1. As1 In2 P1 (space group P3m1, #156): GW (G₀W₀@PBE) computed lowest direct band-gap energy E_dir 0.605 eV
2. O6 Sc2 Sn1 Sr1 (space group R3, #146): GGA-PBE computed band gap 3.09 eV
3. C3 Ge5 (space group P-43m, #215): GGA-PBE empirically estimated Vickers hardness 14.20 GPa, longitudinal wave speed c_L in a polycrystal 6.694 km s⁻¹, aggregate shear-wave velocity V_S 4.106 km s⁻¹, θ_D^el 548.8 K
4. Au2 Pd1 Pt1 (space group P2/m, #10): EAM (force field) volume per atom 15.8 Å3/atom